[r²SCAN+rVV10 with HSE06 band edges] film of ZrAl3 (101) on AlInP2 (112) [zincblende (110)], lattice match 3 (remark: this method failed a lab check: a barrier's change between two metals on one substrate): Schottky barrier to the conduction band = 0.972 eV, Schottky barrier to the valence band = 1.22 eV